Simulation summary

crystal; space group; system; method; remark; calculated energy gap [eV]; measured
tetragonal NaHgSbSe4; I-4, no. 82; -; evGW0@r2SCAN; -; 2.53; -
normal spinel MgAl2O4; -; -; rMGGAC; -; 6.55; -
tetragonal CaMgS2; P4/mmm, no. 123; -; DSH; -; 3.56; -
chalcopyrite LiInTe2; I-42d; +0.8% biaxial strain in the (110) plane; B1WC; -; 2.23; unstrained LiInTe2 (chalcopyrite, I-42d): band gap = 1.46 eV
rhombohedral PtF3; R-3c, no. 167; -; HSEsol; doubtful: it relaxed to a cell whose proportions differ from the given one's by over 8%; 0.00; -
orthorhombic NiTe; Cmcm, no. 63; -; HISS+SOC; -; 0.00; -
orthorhombic MnFeInGa; Pmmm, no. 47; biaxially strained by -2% in the (010) plane; PBEsol; -; 0.00; -
cubic LiTaOsPb; F-43m, no. 216; -; HSE06; -; 1.32; -
CsRb2TeF; P4/mmm; -; HSE06; -; 2.96; -
rhombohedral Ca2Pd3Au; R-3m, no. 166; -; AM05; -; 0.00; -
tetragonal Rh2CuSn; P4/mmm, no. 123; -; HSE06; -; 0.00; -
orthorhombic MgGa2SnN4; Pmm2, no. 25; -; HSE06; -; 1.68; -
Sr2BiTaO6; Fm-3m; -; PBEsol; -; 2.14; -
cubic Mn3Co; Pm-3m, no. 221; -; PBEsol; doubtful; 0.00; -
tetragonal Rb2AuH5; I4mm, no. 107; -; QSGW; -; 4.37; -
orthorhombic Ga3BP3Sb; Amm2, no. 38; -; RS-DDH; -; 1.43; -
monoclinic MoW3O12; Pm, no. 6; biaxially strained by +0.8% in the (001) plane; SCAN0; -; 3.33; -
monoclinic SiGeS2Se2; P21, no. 4; -; DD-RSH-CAM; -; 3.72; -
Nb3AlC2N2; P3m1; -; HSE06; -; 0.00; -
tetragonal BaMgAu2Sn; I-4m2, no. 119; -; HSE06; -; 0.00; -
MgAgZn; Imma; -; mBEEF; -; 0.00; -
cubic HgYAuGa; F-43m, no. 216; -; HSE06; -; 0.00; -
rock-salt GaN; Fm-3m; -1% uniaxial strain along [001]; r2SCAN0; -; 2.88; unstrained GaN (hexagonal): band gap = 3.4 eV (298 K, direct, approximate)
SrSb2O4; C2/m; -; mTASK; -; 4.43; -